Simulation summary

near-interfacial O_i defect in an a-ZrO2/a-Al2O3 stack (defect bonded to 1 Al and 3 Zr at q = +2 and to 3 Al and 1 Zr at q = -2, located in amorphous Al2O3 1.5 Å from interface 1) was studied in HSE06 (remark: one site in one model; a metastable level; the glass itself may hold the carrier; includes a wider rearrangement of the stack; not converged with the cell's size; this method missed its lab check), where its (-1/-2) charge transition level above the a-ZrO2 VBM equals 0.61 eV, its conduction band minimum of amorphous ZrO2 minus the (-1/-2) charge transition level equals 4.45 eV, its (-1/-2) charge transition level above the a-Al2O3 VBM equals 0.61 eV and its conduction band minimum of amorphous Al2O3 minus the (-1/-2) charge transition level equals 4.83 eV.

Within DD-r²SCAN, a nearest-neighbor Mg_In–Se_P pair in InP (ground-state configuration in each charge state) is found to have an Ω_rel at q = 0 of 3.6 Å³, a slope of the defect formation energy versus biaxial strain in the (001) plane (tensile positive) for charge state 0 of -14 meV/%, a lowest slope of formation energy vs. tensile strain among defect orientations, uniaxial stress along [110], charge 0 of -9 meV/% and a rate of change of the formation energy with uniaxial-stress tensile strain along [110], q = 0, highest value over orientations of -5 meV/%.

Au diffusion along the coincidence interface of Ir(111) with O-terminated α-quartz SiO2(0001) (matched at 13:4 surface cells, rotated by 13.9°, SiO2 strained by -0.4% and -0.4%) was studied in RPBE (remark: the same calculation in r2SCAN missed its lab check; an idealized interface; may depend on the cell's width), where its activation energy for migration of the Au interstitial or interstitialcy along [-101] equals 1.26 eV and its activation energy for migration of the Au interstitial or interstitialcy along [1-21] equals 1.26 eV.

Within HSE06 ΔSCF on r²SCAN+rVV10 geometries, a surface O atom (bonded to Ga and In, and to Ga of the adsorbate; 0.4 Å below the adsorbate-free surface's top heavy atom) beside the adsorbed product of the step O-GaEt2* + H2O → O-GaEt(OH)* + C2H6 (earlier: GaEt3 binds at O-H and loses Et as C2H6) on amorphous InGaZnO4 with a surface OH density of 6.9 nm⁻² (coverage = 0.86/nm2) (remark: its lab check passed, but had no case like this; one small patch, and a learned potential made the glass; the surface is metastable, as it has a lower form; the product may have lower forms) is found to have an oxygen 1s core-electron binding energy shift (ΔCEBE) from the same level in the substrate of 0.38 eV.

Within r²SCAN molecular dynamics, one impact of a neutral 5 eV O atom on rearranged amorphous Si3N4 with NH2 and NH groups (incidence ⊥ surface, N 1.12 Å off the incident axis at depth 4.2 Å, Si 0.41 Å off it at depth 5.2 Å, slab T = 0 K, depth from the top host atom (+ below, − above)) (remark: the total energy wasn't well conserved; one trajectory, not a mean; a learned potential made the glass) is found to have a projectile kinetic energy Ek at time 1.2 fs of 5.08 eV, a projectile kinetic energy Ek at time 9.2 fs of 5.13 eV, a projectile kinetic energy Ek at time 17.2 fs of 5.16 eV, a projectile kinetic energy Ek at time 25.2 fs of 5.20 eV, a projectile kinetic energy Ek at time 33.1 fs of 5.23 eV and a projectile kinetic energy Ek at time 41 fs of 5.38 eV.

Within PBEsol, Bi_6 on clean RuO2(110) (most stable flat-lying geometry) (remark: the slab's magnetism may be an artefact) is found to have a d_min(Bi-Bi) in the cluster of 3.03 Å, a nearest-neighbor distance to a surface O atom of 2.15 Å, a sum of the Bader charges of the cluster atoms of 3.23 e, a net spin magnetisation of the cluster by Hirshfeld partitioning of 0.0 μB and an adhesion energy from a single-point free-cluster reference at the supported geometry (positive if bound) of 9.15 eV.

Within r2SCAN, an In atom (bonded to 5 O; 3.48 Å from the defect) at an O vacancy holding one H (charge -1; as H on metal; the missing O was bonded to 1 In and 3 Zn; nearest metals Zn at 1.5 Å, Zn at 1.9 Å, In at 2.2 Å, Zn at 2.7 Å and Zn at 2.9 Å) in amorphous InZnO_x (In/Zn = 1/3) (remark: such values missed their lab check, which had only other elements; a learned potential made the glass; it may ionize in a larger cell; metals trap two of the electrons, and in HSE06 such forms are almost never as stable as charge +1) is found to have a QCC C_Q for In-115 of 152 MHz and an asymmetry parameter η of the electric field gradient tensor of 0.62.

Within optB88-vdW on rev-vdW-DF2 geometries, an ordered monolayer of the thiol C4H10S (R-SH → RS* + ½ H2, R = butyl) on clean TiC(100) surface (5.36 molecules/nm², 1 per cell) (remark: not checked against measurements) is found to have a ΔE_rxn per molecule (vs uncoated surface + gas, negative if favourable) of -1.03 eV.

An ordered monolayer of the sulfonic acid C18H38O3S (R-SO3H → RSO3* + ½ H2, R = octadecyl) on clean TiN(100) surface (3.74 molecules/nm², 1 per cell) was studied in r²SCAN+rVV10 on rev-vdW-DF2 geometries (remark: not checked against measurements), where its ΔE_rxn per molecule (vs uncoated surface + gas, negative if favourable) equals -4.38 eV and its work function of the bare surface equals 2.80 eV.

Within DD-r²SCAN, a nearest-neighbor C_Al–Ca_Al pair in alpha-Al2O3 (R-3c, #167) (ground-state configuration in each charge state) (remark: not checked against measurements) is found to have a minimum principal component of the elastic dipole tensor for q = 0 (positive = expansive) of 16.7 eV, an intermediate eigenvalue of the elastic dipole tensor in charge state 0 (positive for lattice expansion) of 24.4 eV and an elastic dipole tensor, max. principal value (q = 0, > 0 for expansion) of 26.0 eV.

(Sc, Mo)-codoped t-ZrO2 (P42/nmc) with dopants on 6.25% and 3.12% of cation sites, respectively (0 GPa, Zr29Sc2MoO64 quasirandom supercell, single configuration) was studied in HSE06 on r²SCAN+rVV10 geometries (remark: not checked against measurements), where its highest occupied electronic level measured from that of the polar Pca2_1 structure, with energies lined up at the anions equals -0.18 eV and its anion-aligned conduction band edge, with the polar Pca21 phase's conduction band edge as zero equals 0.29 eV.

a lone W adatom on the Cr-alloyed Ru(0001) surface, with Cr in 25% of top-layer sites was studied in r²SCAN+rVV10 (remark: this method missed its lab check on metal adatoms; the added element's arrangement is assumed), where its Ead, free-atom reference (negative for exothermic adsorption) equals -6.980 eV.

Within HISS, a Si dangling bond (backed by three Si, a centre of the Pb family) with added NH2 near the interface of Si0.75Ge0.25(110)/SiO2 interface with Si0.75Ge0.25 pseudomorphically strained to Si (depth in Si0.75Ge0.25 = 0.8 Å, relative to interface 2) (remark: one site in one model; the site was built around H, so may be tight; a lower structure may be missing; its depth differs with its charge; not checked against measurements) is found to have a BE relative to a free NH2 radical (positive = bound), charge state 0 initial and final of 3.38 eV, a ΔEb (positive if bound) relative to a free NH2 radical for EF = E_VBM(Si0.75Ge0.25) of 3.36 eV, a binding energy of NH2 relative to the free radical (positive = bound), Fermi energy at the Si0.75Ge0.25 gap centre of 3.38 eV and an energy released on binding a free NH2 radical, EF at the CBM of Si0.75Ge0.25 of 3.38 eV.

Within r²SCAN+rVV10, the etch step (*Ge)3GeBr + Br(g) → (*Ge)2GeBr2 + *Ge• (Br• breaking the Ge-Ge back bond) on Ge(111) with a full layer of H, one on each top Ge atom (1.25 nm² surface cell) (remark: not checked against measurements; its electronic state is in doubt; without the halogen atom's spin-orbit coupling) is found to have a product energy with respect to the separated reactants of -0.65 eV.

A step kink (step edge ∥ [1-11]) on the (110) surface of cubic AlRu (Pm-3m, #221) (bulk-terminated, unreconstructed (10 7 -2) vicinal slab, kinks every 12.0 Å on 8.9 Å terraces, Al excess of 0.5 atoms per kink over bulk plus terraces, average over 12-fold-coordinated Ru (cutoff 3.09 Å)) was studied in PBEsol, where its atomic shift from the bulk-truncated position perpendicular to the vicinal plane (positive toward the vacuum) equals 0.11 Å, its mean bond-length relaxation (d − d_bulk)/d_bulk equals 0.3 % and its centroid of the occupied d-projected DOS with respect to EF equals -2.08 eV.

a Si adatom on Al(110) was studied in r²SCAN+rVV10 in VASP (remark: this method missed its lab check on barriers), where its Ea for hopping along the fast-diffusion direction equals 0.810 eV.

Within HISS, Ca on Ga's site near the interface of Al2O3 on GaN(0001) (3.3 Å into the GaN from interface 1, the Ga face, (0001), of GaN against Al2O3) (remark: one site in one model; a metastable level in HSE06; the same calculation in HSE06 missed its lab check) is found to have a thermodynamic charge-state transition energy (0/-1) from the valence band top of GaN of 1.10 eV.

Within ωB97X-D3(BJ), the transition state of the gas-phase ligand exchange TiH(N(CH3)2)2Cl + SiH4 → TiH2(N(CH3)2)2 + SiH3Cl (singlet path, step 1 of 2) is found to have a length of the Ti–Cl bond that is cleaved in the reaction of 2.52 Å, a titanium-chlorine bond order from Mayer analysis for the bond that the reaction breaks of 0.48, a length of the Si–H bond that is cleaved in the reaction of 1.71 Å, a silicon-hydrogen bond order from Mayer analysis for the bond that the reaction breaks of 0.45, a Ti–H distance (bond formed in the reaction) of 1.80 Å and a MBO of the Ti–H bond that forms in the reaction of 0.48.

The reaction Sn-O + NH3 → Sn-NH2 + H-O of one molecule with one Sn-O bond in vitreous SnO2 (a single typical 2.07 Å bond between the attacked Sn (bound to 5 O) and the leaving O (bound to 3 Sn, angles to the bond 113° and 128°)) was studied in PBE0-D3(BJ) on r²SCAN+rVV10 geometries (remark: barely checked against measurements; a learned potential made the glass; other bonds change too; probably about 0.2 eV too low, to judge by coupled cluster on molecules; the search is unsure in glasses with a metal; includes the molecule's move from another atom, where it may react more easily; the attacked bond doesn't fully break), where its activation barrier ΔE‡ referenced to the molecule's most stable precursor state at the bond equals 1.11 eV.

One impact of a neutral 50 eV Ar atom on amorphous SiO2 with fluorine, reconstructed (normal incidence, aimed 0.1 Å from the highest Si atom, on a line passing 0.89 Å from an F 0.8 Å above the top and 0.10 Å from an Si 0.4 Å below the top, slab at 0 K) was studied in r²SCAN molecular dynamics (remark: one trajectory, not a mean; a learned potential made the glass), where its maximum recoil energy of any F target atom equals 18.92 eV.

an isolated TiO2(101) slab of 6 cation layers cleaved from bulk anatase (I41/amd) (dopants in the second cation layer: 1 Al for Ti and 1 interstitial H in a bare 2×1 cell of 39 Å²) was studied in r²SCAN on r²SCAN+rVV10 geometries (remark: the same calculation in r2SCAN+rVV10 missed its lab check), where its segregation energy E_seg relative to the slab centre (negative = favourable) equals -0.096 eV per Al.

Within r2SCAN, an O atom (bonded to 1 In, 1 Ga and 2 Zn; 3.45 Å from the defect) at an O vacancy with one H 2.3 Å away (charge -1; as H on metal; the missing O was bonded to 3 In and 1 Ga; the metals nearest to the vacant site are Ga at 1.8 Å, In at 2.1 Å, In at 2.3 Å, In at 2.7 Å and Zn at 3.0 Å) in amorphous In-Ga-Zn oxide (In:Ga:Zn = 3:1:2) (remark: not checked against measurements; a learned potential made the glass; the structure isn't a minimum in HSE06; it may ionize in a larger cell; metals trap two of the electrons, and in HSE06 such forms are almost never as stable as charge +1; without the cell's charged background, about 0.2 eV higher per unit of positive charge; with the core hole its sign may differ) is found to have an initial-state O 1s core-level shift (CLS) from the mean O binding energy in the defect-free film of -0.41 eV and an initial-state O 1s core-level binding energy shift relative to the same atom in the defect-free structure of -0.21 eV.

A surface Hf atom (bonded to 6 O, and to Co of the adsorbate; 1.1 Å below the adsorbate-free surface's top heavy atom) beside intact adsorbed CoCp(CO)2 on bare (-111) surface of monoclinic HfO2 (coverage = 0.76/nm2) was studied in r²SCAN on r²SCAN+rVV10 geometries, where its ground-state q_Bader(Hf) equals 2.61 e.

Within RPBE, S substituting for Cu at the coincidence interface of Al-terminated θ-CuAl2(001) with Ti(0001) (1 solute per 1.08 nm², 3:15 surface unit cell match, twist angle 15°, Ti strain 0.1% and -3.6%) (remark: not checked against measurements; an idealized interface, with no sites tried inside the Ti; the partner has distorted; the interface was relaxed in a higher electronic state; the solute relaxes over 1 Å off that site) is found to have a segregation energy from its most stable form, off the lattice sites beside an empty Cu site, in bulk CuAl2 (negative if bound) (most stable site) of -2.07 eV.